Calculated properties

Task: estimate the DFT (PBE) result for Co₃NiGe₂Si₂ (#6) (remark: doubtful: it includes the strain energy of another functional's geometry).
Answer: enthalpy of formation -0.36 eV per atom